First-principles data

[r2SCAN] Al on Ga's site with added H near the interface of amorphous SiO2 on β-Ga2O3(-201), β-Ga2O3, 2.5 Å from interface 1 (remark: one site in one model; one charge is only metastable; involves a charge at which the stack's own anions bond to each other; its depth differs with its charge; the same calculation in HSE06 missed its lab check): transition level above valence band of β-Ga2O3 (+3/+1) = -0.08 eV
[HSE06] an O vacancy with 2 N in place of 2 O beside it near the interface of amorphous Al2O3 on β-Ga2O3(-201), 1.1 Å into the amorphous Al2O3 from interface 1 (remark: one site in one model; a metastable level; the defect moves or rebonds away from this site; includes a wider rearrangement of the stack; this method missed its lab check): transition level above valence band of β-Ga2O3 (+1/0) = 3.28 eV